Compound & System & Functional & Remark & Formation energy of the energetically most favourable site, charge 0 [eV] \\
\hline
low-density a-InGaZnO$_{4}$ containing one V_O, ρ = 5.24 g cm⁻³ & N = 168 atoms, sample 8, E$_{F}$ − E$_{CBM}$ = 0, with respect to ½O$_{2}$ & r²SCAN & a learned potential made the glass; not checked against measurements; corrected for the glass's own relaxation & 2.66 \\